Simulation summary

SrLaIn2 (space group #11)
functional: r2SCAN meta-GGA
average Bader volume per Sr atom: 23.8 Å³
average Bader volume per La atom: 28.5 Å³
average Bader volume per In atom: 43.3 Å³

AuTi4S8 (space group #216)
functional: r2SCAN meta-GGA
average Bader volume per Au atom: 23.1 Å³
average Bader volume per Ti atom: 9.1 Å³
average Bader volume per S atom: 24.8 Å³

LaMgAg4 (space group #216)
functional: r2SCAN meta-GGA
average Bader volume per La atom: 23.5 Å³
average Bader volume per Mg atom: 10.0 Å³
average Bader volume per Ag atom: 23.5 Å³

cobaltic sulfide (Co2S3) (space group #148)
functional: r2SCAN meta-GGA
average Bader volume per Co atom: 9.2 Å³
average Bader volume per S atom: 18.6 Å³